r2SCAN gives trigonal CdNpO₆Sc (P3̄1c, No. 163) an enthalpy of formation of -2.65 eV per atom.
r2SCAN+rVV10 shifted to the HSE06 gap predicts that triclinic C₆H₁₂N₂O₅S (P1̄, No. 2) has an E_onset (direct absorption, α = 1/μm) of 4.56 eV, a computed energy difference ΔE (absorption onset minus band gap) of 0.13 eV, an E_onset (direct absorption, α = 10/μm) of 5.26 eV, a direct absorption coefficient at 589 nm of 0.00 per μm and an ideal solar conversion efficiency of a 0.5 micron thick PV cell without phonon-assisted absorption of 0.0 %.
HSE06 predicts that rhombohedral CrS₆Sc₃ (R3̄, No. 148) has a computed direct band gap of 1.96 eV.
r2SCAN predicts that Ti2Ni2Cu2InGa (P-4m2) has a N(EF) of 0.46 per eV per atom.